amorphous SiO₂ with 4.1 OH/nm², reaction [C2H3O2]* + MoO2Cl2 → Cl* + [C2H3O2]MoO2Cl at a full inhibitor layer of acetic acid (bound by AcOH + OH* → C2H3O2* + H2O; 3.4 per nm²), 1.45 nm² slab cell, gas phase at 10 Pa by transition-state theory on optB88-vdW//r2SCAN+rVV10 (remark: not checked against measurements; a higher saddle may lie on the way; an unconfirmed saddle; one patch of a glass that a learned potential made; the slab has a lower form; with estimated vibrations) => log10 of the first-order rate constant for reaction of the adsorbed species, in s⁻¹, at 400 °C 1.3